{"compound": "Ga₃AlP₄", "space_group": "Pmm2", "system": "cell parameters taken from Ga₃AlAs₄", "method": "r2SCAN meta-GGA", "mean nearest-neighbour distance [angstrom]": 2.453, "average of the 4 shortest interatomic distances from the P site [angstrom]": 2.455}